Calculated properties

| Formula | Functional | Remark | Result |
|---|---|---|---|
| a single V adatom on bare tetragonal W2N(001), of the β-Mo2N type | rev-vdW-DF2 | the adatom is metastable, as it's lower once it enters or rearranges the surface; functionals disagree on its spin; the surface is metastable, as it has a lower form | closest W separation at the energetically most favourable adsorption site 2.50 angstrom; had at the global-minimum site (zero at the clean surface's outermost atom) 1.15 angstrom; net atomic charge from Bader analysis at the most stable site 0.40 e; magnitude of the adatom's Hirshfeld magnetic moment (spin only) at the lowest-energy site 0.00 μ_B |
| isolated Pt adatom on the clean, W-terminated WC(0001) surface | r2SCAN+rVV10 | - | d_min(adatom–W) at the saddle point of the lowest-energy hopping path 2.50 angstrom; transition-state height above the clean surface's topmost atom, for the lowest-barrier hop 1.99 angstrom; QTAIM (Bader) charge at the saddle point of the lowest-barrier hop -0.82 e; unsigned Hirshfeld spin moment of the adatom in the transition state for the easiest hop 0.00 μ_B |